When the CH3CHOH adsorbate on the Ru(0001) slab with a pre-existing adlayer of 1.9 Cp rings/nm² (slab area 1.59 × 10⁻¹⁴ cm² per cell) is calculated with RPBE//rev-vdW-DF2 (remark: the same calculation in rev-vdW-DF2 missed its lab check on clean surfaces), the formation energy relative to CH4(g), H2O(g) and H2(g) is 2.79 eV. We ran CCSD(T)//ωB97X-D3(BJ) on the gas-phase ion-pair formation e⁻ + InMe3(OMe2) → InMe2(OMe2)⁺ + CH3⁻ + e⁻ (remark: not checked against measurements) and found that its thermochemical threshold at 0 K is 7.81 eV. We ran TASK on r2SCAN geometries on Pmc21 MgZnO2 doped with 2.6×10^21 cm^-3 In on Zn sites (12.5% substitution) (ordered-alloy model without spin-orbit coupling, periodic arrangement of neutral dopant atoms, undoped bulk r2SCAN cell dimensions) (remark: not checked against measurements) and found that its computed band gap Eg of the undoped host is 3.776 eV. We ran DFT (LDA) on Ca/Ta co-doped tetragonal HfO2 (P42/nmc) with 6.25% Ca and 12.5% Ta on the cation sites (fully relaxed Hf26Ta4Ca2O64 supercell, one special quasi-random structure) (remark: not checked against measurements; the tetragonal cell is distorted, and is tetragonal only on average) and found that its computed bandgap energy (counting any defect levels) is 3.44 eV. When (100) cleavage through a layer of interstitial He in Cu (Fm-3m) (Γ_He = 3.92 nm⁻² (1 per 4 primitive 2D cells), cell charge q = 0, cut between atomic planes spaced by 1.79 Å, post-cleavage state with He on the geometry-optimized surface) is calculated with DFT (r2SCAN) (remark: the height means little), the height of helium relative to the outermost substrate atom is 3.83 Å. When a La_Hf center in CdI2-type HfS2 (growth conditions Δμ_La = 0 eV and Δμ_Hf = 0 eV, measured from the elemental solids or gases) is calculated with r2SCAN+rVV10 with HSE06 band edges (remark: not converged with the cell's size; not checked against measurements), the formation energy at the VBM for charge state +3 is 0.74 eV. We ran DFT (LDA) on an antiparallel bilayer of GaSe-type GaTe sliding from AbbA BaaB to AbbA CbbC stacking (anion positions in capital letters, lowest atomic plane first) (remark: not checked against measurements) and found that its lattice parameter fixed to that of the isolated monolayer is 4.012 Å, its ΔE_slide from AbbA CbbC stacking is 23.80 meV per unit cell, its sliding barrier per area (out of AbbA CbbC stacking) is 1.707 meV/Å², its ΔE_slide out of AbbA BaaB stacking is 20.55 meV per unit cell and its peak interlayer shear stress (out of AbbA CbbC stacking) is 393 MPa. When a Zn atom (bonded to 4 O at 1.90 to 2.09 Å) in non-crystalline In-Zn oxide of metal composition In:Zn = 1:2 (quenched, defect-free, sample ID 6) is calculated with r2SCAN with semicore states (remark: such values missed their lab check; a learned potential made the glass), the C_Q(⁶⁷Zn) is 26.4 MHz.